At the r²SCAN with spin–orbit coupling level, lead disulfide (PbS2) (space group Pa-3) (remark: The undoped crystal's own electrons and holes change the coefficient by 10 μV/K or more up to 10¹⁹ per cm³ at 900 K, and the second set's often at heavier doping and lower temperature too. Those values hang on the gap, and on giving electrons and holes the same relaxation time. r2SCAN usually makes a gap too narrow. HSE06 gives these bands a gap of 1.00 eV) shows an intrinsic Seebeck coefficient at 600 K of 429 uV/K and an intrinsic Seebeck coefficient at 900 K of 321 uV/K.
At the r²SCAN with spin–orbit coupling level, MgZn4O5 (space group P3m1) shows an intrinsic Seebeck coefficient at 900 K of -633 uV/K.
According to r²SCAN with spin–orbit coupling, potassium bromoplatinite (K2PtBr4) (space group P4/mmm) (remark: The undoped crystal's own electrons and holes change the coefficient by 10 μV/K or more up to 10¹⁸ per cm³ at 900 K, and the second set's often at heavier doping and lower temperature too. Those values hang on the gap, and on giving electrons and holes the same relaxation time. r2SCAN usually makes a gap too narrow. HSE06 gives these bands a gap of 2.53 eV) has an intrinsic Seebeck coefficient along the a axis at 900 K of -883 uV/K and a Seebeck coefficient S_c of the undoped material at 900 K of 542 uV/K.
According to r²SCAN with spin–orbit coupling, AgPtF5 (space group C2/c) (remark: The undoped crystal's own electrons and holes change the coefficient by 10 μV/K or more up to 10²⁰ per cm³ at 600 K and up to 10²¹ at 900 K, and the second set's often at heavier doping and lower temperature too. Those values, of which some even have their sign reversed, hang on the gap, and on giving electrons and holes the same relaxation time. r2SCAN usually makes a gap too narrow. HSE06 gives these bands a gap of 1.82 eV; The holes are so heavy that they may hop rather than move in bands, which the calculation assumes) has a thermopower S at room temperature (undoped, direction of third-highest electrical conductivity) of 495 uV/K, a thermopower S at 600 K (undoped, direction of third-highest electrical conductivity) of 286 uV/K and a thermopower S at 900 K (undoped, direction of third-highest electrical conductivity) of 198 uV/K.
At the HSE06 with spin–orbit coupling level, HfCoAs (space group Pnma) shows an intrinsic Seebeck coefficient at room temperature of -39 uV/K, an intrinsic Seebeck coefficient at 600 K of -47 uV/K and an intrinsic Seebeck coefficient at 900 K of -49 uV/K.
At the r²SCAN with spin–orbit coupling level, NdCuW2O8 (space group P-1) (remark: The undoped crystal's own electrons and holes change the coefficient by 10 μV/K or more up to 10¹⁸ per cm³ at 900 K, and the second set's often at heavier doping and lower temperature too. Those values hang on the gap, and on giving electrons and holes the same relaxation time. r2SCAN usually makes a gap too narrow. In the DFT code and without spin-orbit coupling, HSE06 gives these bands a gap of 2.52 eV) shows a Seebeck coefficient α (undoped, direction of maximum σ, T = 900 K) of -520 uV/K, an intrinsic S at T = 900 K along the principal axis with the second-largest σ of -799 uV/K and a thermopower S at 900 K (undoped, direction of third-highest electrical conductivity) of -184 uV/K.
According to r²SCAN with spin–orbit coupling, Ba2Bi2O7 (space group Imma) (remark: The undoped crystal's own electrons and holes change the coefficient by 10 μV/K or more up to 10¹⁸ per cm³ at 600 K and up to 10²⁰ at 900 K, and the second set's often at heavier doping and lower temperature too. Those values, of which some even have their sign reversed, hang on the gap, and on giving electrons and holes the same relaxation time. r2SCAN usually makes a gap too narrow. HSE06 gives these bands a gap of 1.47 eV) has an intrinsic Seebeck coefficient along the a axis at 600 K of -528 uV/K, an intrinsic Seebeck coefficient along the a axis at 900 K of -376 uV/K, an intrinsic Seebeck coefficient along the b axis at 600 K of -461 uV/K, an intrinsic Seebeck coefficient along the b axis at 900 K of -337 uV/K, a Seebeck coefficient S_c of the undoped material at 600 K of -253 uV/K and a Seebeck coefficient S_c of the undoped material at 900 K of -190 uV/K.
At the r²SCAN with spin–orbit coupling level, SrMg2CrN4 (space group Pmn21) shows an intrinsic Seebeck coefficient along the a axis at 900 K of 198 uV/K, an intrinsic Seebeck coefficient along the b axis at 900 K of 446 uV/K and a Seebeck coefficient S_c of the undoped material at 900 K of 45 uV/K.